First-principles data

Q: What does LC-ωPBE-D3(BJ)/SMD//B3LYP-D4 give for the aqueous oxidation of the Ge-Si bond of Ge(SiH3)(OH)2-SiH3 (a cluster model of SiGe) by H2O2 (no further explicit waters, etchant at 1 mol/L, one-step oxidation) (remark: this method missed its lab check)?
A: The relative Gibbs energy of the pre-reactive complex (25 °C, separated reactants as zero) is 22.5 kJ/mol, the Gibbs energy of the transition state relative to the separated reactants (Ge-O forms, Si-O forms, Ge-Si breaks, O-O breaks and H transfer, 25 °C) is 188.1 kJ/mol and the relative Gibbs energy of the post-reaction complex (25 °C, separated reactants as zero) is -440.4 kJ/mol.

Task: estimate the RPBE ΔSCF on r2SCAN+rVV10 geometries result for a C atom (bonded to H and 2 C, and to Ru of the surface) of intact adsorbed hexafluoroacetylacetone (enol) on bare Ru(0001) (coverage 0.99 per nm²) (remark: its lab check passed, but had no case like this).
Answer: C 1s XPS peak position on a Fermi-referenced binding-energy scale calibrated with one measured line 284.36 eV

Task: estimate the PBEsol result for the asymmetric 45.0° tilt grain boundary about [110], (-2 2 7)/(-5 5 3) in bcc Mo (remark: not checked against measurements).
Answer: grain boundary energy (γ_gb) 2.2 J m⁻²

Q: What does transition-state theory on optB88-vdW//r2SCAN+rVV10 give for the reaction C4H7O2* + H* → nPrCOOH at a full inhibitor layer of butanoic acid (bound by nPrCOOH + OH* → C4H7O2* + H2O; 4.5 per nm²) on amorphous Al2O3 with 7.2 OH per nm² (1.11 nm² cell) (remark: r2SCAN+rVV10 missed its lab check on layers' densities and losses; one patch of a glass that a learned potential made; other bonds change too; the slab has a lower form)?
A: The E_a,des of the gaseous product at 250 °C (Arrhenius) is 1.57 eV and the decadic logarithm of the rate constant for release of the gaseous product from the surface in s⁻¹ at 250 °C is 3.8.

Task: estimate the r2SCAN ΔSCF on r2SCAN+rVV10 geometries result for a Br atom (bonded to Ti, and to Ru of the surface; one of 4 alike) of intact adsorbed TiBr4 on clean RuAl(110) surface (coverage 1.00 per nm²) (remark: its lab check passed, but had no case like this; partly dissociated, with a bond stretched by over 18%; at best metastable, as a reacted form is lower).
Answer: Br 3d5/2 XPS peak position on a Fermi-referenced binding-energy scale calibrated with one measured line 68.85 eV

Task: estimate the HSE06 on r2SCAN geometries result for an O atom (bonded to 1 Ga and 3 Zn; 3.06 Å from the defect) at interstitial H (charge +1; as a hydroxyl; nearest metals In at 2.5 Å, Zn at 2.6 Å, Zn at 2.8 Å, Ga at 2.9 Å and Zn at 3.2 Å) in reduced-density amorphous InGaZnO4 (ρ = 5.53 g cm⁻³) (remark: such values missed their lab check; a learned potential made the glass).
Answer: nuclear quadrupole coupling constant C_Q of ¹⁷O -2.93 MHz

Q: What does r2SCAN on HSE06 geometries give for B on Al's site in wurtzite AlN (P63mc) (charge +1, spin 1/2, about Cs symmetry)?
A: The combined contribution of all aluminum atoms to the net spin magnetisation is 0.01 electrons, the combined contribution of all boron atoms to the net spin magnetisation is 0.00 electrons and the combined contribution of all nitrogen atoms to the net spin magnetisation is 0.99 electrons.

Task: estimate the RPBE ΔSCF on r2SCAN+rVV10 geometries result for a surface Ta atom (bonded to H and 10 Ta, and to O of the adsorbate; level with the adsorbate-free surface's top heavy atom) beside reacted MeOH (split into CH3O (on Ta) and H (on Ta)) on bare Ta(110) surface (coverage 0.81 per nm²) (remark: other products may be lower).
Answer: Ta 4f7/2 XPS peak position on a Fermi-referenced binding-energy scale calibrated with one measured line 22.20 eV and Ta 4f7/2 core-level shift with respect to the substrate line 0.63 eV

Task: estimate the RPBE//rev-vdW-DF2 result for F-adsorbed RuSi(110) (CsCl-type, mixed Ru/Si termination) (0.97 nm² cell) (remark: not checked against measurements; the surface itself rearranges; at best metastable in rev-vdW-DF2).
Answer: average formation energy per adsorbate at a coverage of 10.3 nm⁻², relative to gas-phase F2 -3.04 eV

Q: What does DD-RSH-CAM give for gold substituting for tin in rutile tin(IV) oxide (remark: a lower state may be missing; a further charge may be stable)?
A: The highest stable charge q is 1 e and the lower limit of the stable charge states is -1 e.

Task: estimate the PBEsol result for the Σ33 (441)[1-10] STGB in CsCl-type NiAl (remark: not checked against measurements).
Answer: W_sep 2.74 J m⁻²

Task: estimate the LAK on r2SCAN geometries result for the monoclinic β polymorph of Ga2O3 (C2/m) with O-site F doping (site fraction 5.56%, dopant density 3.2×10²¹/cm³) (periodic array of neutral dopants, site beside 3 Ga (1 of them tetrahedral), at the undoped r2SCAN lattice, site symmetry m, no spin-orbit coupling) (remark: not checked against measurements; another form is close in energy, and other methods may prefer it).
Answer: shift of the valence band maximum on doping, referenced to the host atomic cores -0.103 eV, Bloch spectral weight of the VB edge 87 %, fluorine character of the valence band edge 0.4 %, CBM shift upon doping, with host-core alignment -0.267 eV, conduction-band-edge spectral weight after doping 97 % and CBM weight on F 1.7 %

Task: estimate the r2SCAN-D4//ωB97X-D3(BJ) result for the gas-phase dissociation SnCl3(NCO) → SnCl2(NCO) + Cl (remark: not checked against measurements).
Answer: 0 K bond dissociation energy 3.48 eV

Q: What does r2SCAN+rVV10 give for the reaction Hf(NMe2)4 → Hf(NMe2)3* + NMe2* (Hf(NMe2)4 = tetrakis(dimethylamido)hafnium) at a full inhibitor layer of acetic acid (bound by AcOH → C2H3O2* + ½ H2; 6.8 per nm²) on bare Co(0001) (1.47 nm² cell) (remark: not checked against measurements; a structure isn't fully relaxed; from a constrained structure, not a true saddle; the inhibitors move aside, over an unknown barrier)?
A: The transition-state energy referenced to the reactants at infinite separation is 2.52 eV and the activation barrier relative to the adsorbed state is 2.99 eV.

Task: estimate the HSE06 on r2SCAN geometries result for SnO2 (P42/mnm) with Br on 3.12% of the O sites (1.7×10²¹ cm⁻³) (periodic array of neutral dopants, at the undoped r2SCAN lattice, site symmetry m, no spin-orbit coupling) (remark: this method missed its lab check; another form is close in energy, and other methods may prefer it).
Answer: computed carrier-induced bandgap shift at matched electron density (undoped host, uniform neutralising background) -0.156 eV, blue shift of the absorption edge of the undoped host at the same electron concentration in jellium 1.752 eV, optical effective mass of the undoped host with the same number of electrons added in a jellium background 0.418 m_0 and Drude plasma frequency of the pristine host with the same electron concentration and a uniform compensating background 2.38 eV

Q: What does HSE06 ΔSCF on r2SCAN+rVV10 geometries give for a Ti atom (bonded to 4 O) of gaseous tetraethoxotitanium (Ti(OEt)4) (isolated molecule) (remark: its calibration, in a metal, may not carry over; less sure for a transition metal in a compound)?
A: The Ti 2p3/2 photoelectron peak position on a vacuum-referenced binding-energy scale calibrated with one experimental line is 462.63 eV.

Task: estimate the ωB97M-V/SMD//B3LYP-D4 result for the intermediate in the aqueous cleavage of the Ga-N bond of [Ga(OH)3-NH2]⁻ (a cluster model of GaN in an alkali) by H2O2 (keeping its O-O bond) (3 further explicit waters, etchant at 1 mol/L, a path on which the metal first binds the new group; at this point: with the bond whole and a new group other than water on the metal).
Answer: Ga–N(leaving group) Wiberg bond index 0.37, q_IAO(central Ga) 1.26 e and IAO charge q(N) of the leaving atom -0.77 e

Q: What does ωB97M-V//ωB97X-D3(BJ) give for the gas-phase dissociation Si(NMe2)(OMe)2⁺ → Si(OMe)2⁺ + NMe2 (remark: not checked against measurements)?
A: The 0 K dissociation energy is 4.85 eV.

Task: estimate the PBE0-D3(BJ)//ωB97X-D3(BJ) result for gaseous FeI(CO)2 (name: dicarbonyliodoiron) (remark: not checked against measurements; probably a little low, as the bonds to iodine come out too short).
Answer: EA_v 1.67 eV and anion vertical detachment energy 2.61 eV

Q: What does HSE06 give for a Si dangling bond (backed by three Si, a centre of the Pb family) near the interface of SiO2 on Si(001) under 1.5% biaxial compression (0.9 Å into the Si from interface 1) (remark: one site in one model)?
A: The net spin magnetic moment in charge state +1 is 0.00 μ_B, the closest-neighbor bond length of the Si atom, to another Si, charge state +1 is 2.27 Å and the IAO atomic charge of Si for the defect in charge state +1 is 0.15 e.

Q: What does r2SCAN+rVV10 give for an isolated slab with 8 metal-atom layers built from bulk ferroelectric Pca21 HfO2 in the (011) orientation (polar axis c, with 3 HF taken up on each face per 37 Å² cell) (remark: not checked against measurements)?
A: The mean QTAIM charge of the cations in cation plane 1 from the surface at the positive end of the polarization is 2.69 e, the mean QTAIM charge of the cations in cation plane 2 from the surface at the positive end of the polarization is 2.67 e, the mean QTAIM charge of the cations in cation plane 3 from the surface at the positive end of the polarization is 2.66 e, the mean QTAIM charge of the cations in cation plane 4 from the surface at the positive end of the polarization is 2.66 e, the mean QTAIM charge of the cations in cation plane 5 from the surface at the positive end of the polarization is 2.66 e and the mean QTAIM charge of the cations in cation plane 6 from the surface at the positive end of the polarization is 2.66 e.

Q: What does ωB97M-V with measured sublimation enthalpies give for the reaction Rh(acac)(CO)2(g) + 3 NH3(g) → Rh(s) + 3 HCN(g) + 4 CO(g) + 13/2 H2(g) (acac: acetylacetonate) (remark: this method missed its lab check)?
A: The ΔH_rxn(298 K) is 7.78 eV.

Q: What does RPBE on r2SCAN+rVV10 geometries give for single Na atom on suspended graphene with a hexavacancy (one C6 ring missing) whose 6 rim atoms are each saturated with one H (remark: not checked against measurements)?
A: The activation energy for penetration of the sheet from the site where it lands is 0.91 eV.

Task: estimate the r2SCAN+rVV10 result for the etch step (*Ge)3GeH + H2O(g) + NH3(g) → (*Ge)3Ge(OH) + H2(g) + NH3(g) (H2O replacing H, with NH3 as the proton's relay) on Ge(111), with one H on each top Ge atom (1.25 nm² cell) (remark: this method missed its lab check on barriers).
Answer: E_a (from the adsorbed state) 1.31 eV, ΔE‡ measured from the separated reactants 0.73 eV and energy barrier for the back reaction from the adsorbed product complex 1.01 eV

Task: estimate the ωB97X-D3(BJ) result for the reactant complex of the gas-phase reaction Mo(CO)5 + B(OH)(OSiH3)2 → MoH(OB(OSiH3)2)(CO)5 (singlet; second reactant: a molecular model of boron's hydroxyl; surface modeled: silica).
Answer: molar entropy at 298 K and 1 bar referenced to the isolated reactants -177.7 J/(mol K) and sum of Hirshfeld charges on the atoms of the first reactant -0.09 e

Task: estimate the HSE06 result for near-interfacial H_i defect in an a-HfO2/a-Al2O3 stack (2.3 Å into the amorphous HfO2 from interface 2, bonded to 1 O at charge +1, bonded to 2 Hf at charge -1) (remark: one site in one model; its depth differs with its charge; this method missed its lab check).
Answer: thermodynamic transition level ε(+1/-1) relative to the valence band maximum of amorphous HfO2 3.78 eV, thermodynamic transition level (+1/-1), energy below the conduction band minimum of amorphous HfO2 1.77 eV, thermodynamic transition level ε(+1/-1) relative to the valence band maximum of amorphous Al2O3 3.53 eV and thermodynamic transition level (+1/-1), energy below the conduction band minimum of amorphous Al2O3 1.91 eV

Task: estimate the HSE06-D3(BJ)//r2SCAN+rVV10 result for the reaction O-H* + Hf(MeCp)2Me(OMe) → O-Hf(MeCp)2Me* + MeOH (Hf(MeCp)2Me(OMe) = methoxo(methyl)bis(methylcyclopentadienyl)hafnium) at a full inhibitor layer of butylphosphonic acid (bound by BuPO3H2 + OH* → PC4H10O3* + H2O; 3.4 per nm²) on a-SiO2 with a surface OH coverage of 4.1 per nm² (1.45 nm² cell) (remark: not checked against measurements; one patch of a glass that a learned potential made; the separated products may be too high; the slab has a lower form).
Answer: ΔE_rxn (separated reactants → separated products) 2.31 eV

Task: estimate the r2SCAN+rVV10 result for B on Te's site in rhombohedral Sb2Te3 (R-3m) (on the 6c site with 3 Sb neighbours at a mean 3.00 Å) (remark: this charge state isn't settled).
Answer: B–Te nearest-neighbour bond length for charge +1 2.27 Å, off-center displacement of B (charge state +1) 2.05 Å, B–Sb nearest-neighbour bond length for charge -2 2.26 Å, off-center displacement of B (charge state -2) 0.64 Å, B–Sb nearest-neighbour bond length for charge -3 2.21 Å and off-center displacement of B (charge state -3) 0.59 Å

Q: What does r2SCAN on HSE06 geometries give for titanium substituting for gallium in wurtzite gallium mononitride (P6_3mc) (charge 0, spin 1/2, about Cs symmetry, nucleus: N with 3 Ga at 1.93 to 1.94 Å and 1 Ti at 2.01 Å, 2.01 Å from the atom with the most spin, mean of 2 alike)?
A: The e²Qq/h (¹⁴N) is -1.62 MHz and the ∫(ρ↑ − ρ↓) dV over the atom's Voronoi cell is 0.012 electrons.

Task: estimate the r2SCAN ΔSCF result for an In atom (neighbours O at 2.07, 2.10, 2.14, 2.22 and 2.29 Å; nearest metal Ga at 3.03 Å) in amorphous In-Ga-O with In:Ga = 3:1 (defect-free, quenched sample 2) (remark: not checked against measurements; a learned potential made the glass).
Answer: In 3d core-level binding energy shift relative to the In average in the defect-free film -0.13 eV

Q: What does PBE0-D3(BJ)//ωB97X-D3(BJ) give for the W(O)H + O⁻ channel of DEA to gaseous WO2H (remark: not checked against measurements)?
A: The thermodynamic energy threshold E_thr at 0 K is 5.80 eV.

Q: What does ωB97M-V/C-PCM//B3LYP-D4 give for Si-Si scission by NH3(aq) (Si model cluster: Si(SiH3)2(OH)-SiH3) (3 further explicit waters, etchant at 1 mol/L, direct path with no adduct) (remark: this method missed its lab check)?
A: The Gibbs energy of activation at 25 °C taken as the largest increase from the reactants or any preceding minimum is 121.4 kJ/mol and the log10 of the per-bond transition state theory rate in s⁻¹ at 25 °C in 1 M etchant is -8.5.